amorphous Si$_3$N$_4$ with NH$_2$ and NH surface densities of 4.3 and 4.3 nm⁻², etch step (*N)2Si(OH)2 + H2O(g) + H2O(g) → (*N)Si(OH)3 + *NH + H2O(g) (H2O breaking the Si-N back bond, with a second H2O as the proton's relay; once the site has reacted with 1 H2O), Si site with initial bond lengths Si-O 1.63, 1.66 Å and Si-N 1.75, 1.79 Å, breaking the 1.75 Å bond, 1.16 nm² cell / r2SCAN+rVV10 (remark: its edge-sharing tetrahedra may be unusually reactive; one patch of a glass that a learned potential made; one site of one small amorphous model; the surface is metastable, as it has a lower form) / highest occupied level of the slab (after the step, with any gaseous product gone, relative to vacuum) -4.72 eV / lowest unoccupied level of the slab (after the step, with any gaseous product gone, relative to vacuum) -0.85 eV / change in the cell's outward dipole (after the step, with any gaseous product gone, from the surface before the step) 0.16 e Å
hydroxylated α-Al2O3(0001), with 15.3 bridging OH per nm², reaction O-H* + GeMe4 → O-GeMe3* + CH4 (first ligand exchange), 1.37 nm² cell / r2SCAN+rVV10 / highest occupied level of the slab (after the step, with any gaseous product gone, relative to vacuum) -4.36 eV / lowest unoccupied level of the slab (after the step, with any gaseous product gone, relative to vacuum) -0.56 eV / change in the cell's outward dipole (after the step, with any gaseous product gone, from the surface before the step) 0.12 e Å
α-cristobalite SiO2(101) with 4.9 single silanols per nm², reaction O-H* + SiMe2Cl2 → O-SiMe2Cl* + HCl (first ligand exchange), 1.63 nm² cell / r2SCAN+rVV10 / highest occupied level of the slab (before the step, relative to vacuum) -8.31 eV / lowest unoccupied level of the slab (before the step, relative to vacuum) -1.60 eV / change in the cell's outward dipole (at the transition state, from the surface before the step) 0.18 e Å
Ge(111):H (1 H per top Ge), etch step (*Ge)2GeF2 + H2O(g) → (*Ge)GeF2(OH) + *GeH (H2O breaking the Ge-Ge back bond; once the site has reacted with 1 HF), simulation cell of 1.25 nm² / r2SCAN+rVV10 (remark: its k-points omit Γ, so the gap may be too wide) / highest occupied level of the slab (before the step, relative to vacuum) -5.20 eV / lowest unoccupied level of the slab (before the step, relative to vacuum) -3.65 eV